Calculated properties

| Compound | Space group | Method | Remark | Result |
|---|---|---|---|---|
| LaCoAl5 | P4/mmm | DFT-r2SCAN | - | imaginary dielectric function ε2 (interband only) at 0.5 eV 21; imaginary dielectric function ε2 (interband only) at 0.75 eV 24; imaginary dielectric function ε2 (interband only) at 1 eV 24; imaginary dielectric function ε2 (interband only) at 1.25 eV 25; imaginary dielectric function ε2 (interband only) at 1.5 eV 20; imaginary dielectric function ε2 (interband only) at 2 eV 19 |
| Y2Ru5Ga9 | I4/mmm | DFT-r2SCAN | metallic, and in good metals electrons carry most of the heat | B/G ratio 1.77; longitudinal sound velocity vL 5.55 km/s; sound velocity vT (shear mode) 3.15 km/s; Debye sound velocity vD 3.50 km/s; Debye temperature 416 K; glass limit of κ_lat 1.0 W/mK |
| CsInAl2Br8 | R-3 | r2SCAN+rVV10 | - | calculated band gap Eg 3.89 eV |
| YbPo | Fm-3m | DFT-HSE06 | - | calculated band gap Eg 1.13 eV |
| Cs3InO3 | C2/m | r2SCAN+rVV10 shifted to the HSE06 gap | - | long-wavelength refractive index 1.84; ε∞ 3.37; n(589 nm) 1.88; zero-frequency electronic birefringence Δn(0) 0.050; birefringence (λ = 589 nm) 0.057; Vd 25 |
| 2×2×2 charge-density-wave titanium diselenide | - | r2SCAN+rVV10 | - | resistivity–mean free path product along the worst axis 789 ×10⁻¹⁶ Ω m² |
| Li2Ba2UN4 | C2/m | DFT-r2SCAN | - | hole effective mass along a 0.98 mₑ; hole eff. mass (b direction) 0.99 mₑ; effective hole mass along the ab-plane normal 5.6 mₑ |
| SrZnOTe | Pnma | DFT-r2SCAN | - | electron effective mass m* 0.23 mₑ |